Simulation summary

With r²SCAN (VASP, relaxed), we obtain for arsenic replacing silicon at site 2 (surrounded by 3 Ge and 1 Si) in atomic layer 4 of sample 2 of an amorphous Ti0.50(Si,Ge)0.50 contact on Si0.5Ge0.5 a segregation energy relative to the bulk of -0.337 eV, a ΔSBH for electrons of -0.504 eV and an extra volume due to the impurity atom of 5.73 Å^3.
With HSE06 hybrid DFT, we obtain for Xe migration along O-Si⁴⁺-O at the Si(001)/SiO2 interface (model B, around site 21, Si-O-Si angles 150° and 141°) an E_final − E_initial for the jump of -0.932 eV and a migration barrier of 5.32 eV.